Calculated properties

Sr2UN3Cl (space group P63/mmc) (temperature: 300) was studied in Boltzmann equation in r²SCAN, where its average lattice thermal conductivity at 300 K from the Boltzmann transport equation with r2SCAN equals 4.97 W m⁻¹ K⁻¹, its r2SCAN phonon thermal conductivity κph in the direction of poorest heat conduction at 300 K equals 1.98 W m⁻¹ K⁻¹, its lattice thermal conductivity anisotropy κ_max/κ_min at 300 K (r2SCAN) equals 3.3, its mean relative phonon linewidth at 300 K (r2SCAN) equals 1.7 % and its ratio of coherence conductivity κc to total lattice thermal conductivity κL at 300 K (BTE with the r2SCAN functional) equals 3 %.

TiMoS5 (space group Pmn21) (temperature: 300) was studied in Boltzmann equation in r²SCAN+rVV10, where its average lattice thermal conductivity at 300 K from the Boltzmann transport equation with r2SCAN equals 9.90 W m⁻¹ K⁻¹, its lattice thermal conductivity along the least conductive direction at 300 K (BTE, r2SCAN) equals 0.54 W m⁻¹ K⁻¹, its max-to-min anisotropy ratio of the phonon thermal conductivity at 300 K from r²SCAN BTE calculations equals 28.59, its average phonon linewidth-to-frequency ratio at 300 K from the Boltzmann transport equation with r2SCAN equals 3.3 % and its ratio of coherence conductivity κc to total lattice thermal conductivity κL at 300 K (BTE with the r2SCAN functional) equals 2 %.

Cs3K2ThP3 (space group C2/m) (temperature: 300) was studied in Boltzmann equation in r²SCAN+rVV10, where its average lattice thermal conductivity at 300 K from the Boltzmann transport equation with r2SCAN equals 0.43 W m⁻¹ K⁻¹.

Within Boltzmann equation in r²SCAN+rVV10, KTeSe (space group I-42d) (temperature: 300) is found to have an average lattice thermal conductivity at 300 K from the Boltzmann transport equation with r2SCAN of 0.34 W m⁻¹ K⁻¹, a lattice thermal conductivity along the least conductive direction at 300 K (BTE, r2SCAN) of 0.27 W m⁻¹ K⁻¹, a max-to-min anisotropy ratio of the phonon thermal conductivity at 300 K from r²SCAN BTE calculations of 1.38, a mode-averaged phonon linewidth normalized by frequency at 300 K in r2SCAN with van der Waals corrections of 5.5 % and an off-diagonal share of the phonon thermal conductivity at 300 K (r2SCAN including dispersion interactions) of 45 %.